Calculated properties

The (100) surface of BaLaFeO4 (space group I4mm) (film 7.5 angstroms in thickness) was studied in DFT (PBEsol), where its surface energy equals 0.95 J/m².